First-principles data

PET-MAD-S 1.6 (machine-learned potential) predicts that a SnNaF₂Br(001) slab [P2₁/m, monoclinic] (film 7.7 angstroms in thickness) has a specific surface energy of 0.24 J m-2. HSE06 hybrid DFT gives a WVGeSi₃(110) slab [P4mm, tetragonal] (film 9.0 angstroms in thickness) (remark: doubtful: it includes the strain energy of another functional's geometry) a specific surface energy of 2.35 J m-2. r2SCAN+SOC gives a trigonal dilithium hexafluorozirconate(10-11) slab (film 12.6 angstroms in thickness) (remark: doubtful: it includes the strain energy of another functional's geometry) a specific surface energy of 0.46 J m-2. HSE06 hybrid DFT predicts that the (110) surface of Y4RuCu3 [P4/mmm] (4.8 Å film) (remark: doubtful: it includes the strain energy of another functional's geometry) has a specific surface energy of 1.13 J m-2. EAM (force field) gives the (100) surface of Ta2Mo9 [P-1] (15.5 Å film) a specific surface energy of 2.41 J m-2. DFT-LDA gives a HgK₂Cs₂Sb₂(11-20) slab [R-3m, rhombohedral] (film 15.2 angstroms in thickness) (remark: doubtful: it includes the strain energy of another functional's geometry) a specific surface energy of 0.30 J m-2. r2SCAN+SOC gives the (001) surface of PtBiSb [P213] (13.2 Å film) (remark: doubtful: it includes the strain energy of another functional's geometry) a specific surface energy of 0.69 J m-2. SevenNet-l3i5 (machine-learned potential) predicts that a GaPt₂Y(10-10) slab [P6₃/mmc, hexagonal] (film 11.3 angstroms in thickness) has a specific surface energy of 1.47 J m-2. DFT (PBEsol) predicts that a CoTi(001) slab [Cmcm, orthorhombic] (film 7.9 angstroms in thickness) has a specific surface energy of 2.47 J m-2. PET-OMAD-S (machine-learned potential) gives a Bi₂AuPt(11-20) slab [R-3m, rhombohedral] (film 6.0 angstroms in thickness) a specific surface energy of 0.62 J m-2. r2SCAN meta-GGA predicts that a KCs₂I₃(11-20) slab [P-3m1, trigonal] (film 7.9 angstroms in thickness) has a specific surface energy of 0.17 J m-2. HSE12s predicts that the (10-10) surface of Cu₃Ge (tricopper germanide) [P6₃/mmc, hexagonal] (film 13.6 angstroms in thickness) (remark: doubtful: it includes the strain energy of another functional's geometry) has a specific surface energy of 1.05 J m-2.